DFT results

r²SCAN run on LaNi2Cu (R-3m) finished: Drude plasma energy ħΩ_p = 4.72 eV, Fermi-surface rms average of v_F = 4.93 ×10⁵ m/s, figure of merit ρ_0λ = 11.2 ×10⁻¹⁶ Ω m², ω_p,min = 3.01 eV, largest principal plasma frequency = 5.38 eV, resistivity × MFP along the best axis = 8.77 ×10⁻¹⁶ Ω m²
r2SCAN shifted to the HSE06 gap run on LiZrIrGe (F-43m) finished: α_direct at λ = 589 nm = 0.00 per μm, limiting efficiency of a 0.5-micrometre-thick solar cell based on the direct absorption spectrum = 6.7 %
r2SCAN + spin-orbit coupling run on C13H14O4 (P-1) finished: VB spin splitting = 0.00 meV, coefficient α of the SOC-induced valence-band spin splitting = 0.00 eV Å, SOC-induced conduction-band spin splitting = 0.00 meV, SOC-induced spin-splitting parameter α (conduction band) = 0.00 eV Å
HSE run on Li4As2O7 (P-1) finished: theoretical energy gap = 6.0 eV
r2SCAN+rVV10 run on Bi2InTe4 (R-3m) finished: G-modulus = 12.9 GPa, elastic modulus (E) = 34.3 GPa, Poisson's coefficient ν = 0.33, ρ = 7.36 g/cm^3, bulk modulus under hydrostatic loading = 32.9 GPa, universal elastic anisotropy index = 0.14
r²SCAN run on Mn6Ga5Al (Cmmm) finished: zz component of the Al electric-field-gradient tensor in its principal axis system = -1.37 ×10²¹ V/m², Al quadrupolar asymmetry parameter η_Q = 0.13, magnitude of the Al quadrupole coupling constant = 4.85 MHz, highest pure quadrupole resonance frequency of aluminum = 1.45 MHz
r²SCAN run on HfTiPd (I4mm) finished: d_NN(Ti–Pd) = 2.75 Å, d_NN(Hf–Pd) = 2.87 Å
r2SCAN+rVV10 run on C4H3BrO4 (P-1) finished: average Bader charge of C = 0.85 e, average Bader charge of H = 0.49 e, average Bader charge of O = -1.23 e, average Bader charge of Br = 0.05 e
r²SCAN run on MgZrRuIr (F-43m) finished: average QTAIM atomic volume of Mg = 5.0 Å^3, average QTAIM atomic volume of Zr = 12.4 Å^3, average QTAIM atomic volume of Ru = 21.5 Å^3, average QTAIM atomic volume of Ir = 25.5 Å^3
r2SCAN+rVV10 run on Zn2AuGaTe4 (I-42m) finished: 5d-projected electron count per Au site in the occupied bands = 9.8, band center ε_5d − E_VBM of occupied Au states = -3.66 eV, 3d-projected electron count per Zn site in the occupied bands = 10, band center ε_3d − E_VBM of occupied Zn states = -7.31 eV, 4s-projected electron count per Ga site in the occupied bands = 1.2, band center ε_4s − E_VBM of occupied Ga states = -7.50 eV
r2SCAN shifted to the HSE06 gap run on La6PtO12 (R-3) finished: long-wavelength refractive index = 2.55, clamped-ion dielectric permittivity ε(∞) = 6.49, real refractive index (589 nm) = 2.54, optical birefringence (λ → ∞) = 0.223, birefringence value (Δn) at λ = 589 nm = 1.217, direct absorption onset at α = 1 μm⁻¹ = 1.07 eV
r2SCAN+rVV10 shifted to the HSE06 gap run on TlAsTe2 (R3m) finished: long-wavelength refractive index = 5.25, clamped-ion dielectric permittivity ε(∞) = 27.6, real refractive index (589 nm) = 6.35, optical birefringence (λ → ∞) = 0.476, birefringence value (Δn) at λ = 589 nm = 1.105, direct absorption onset at α = 1 μm⁻¹ = 1.07 eV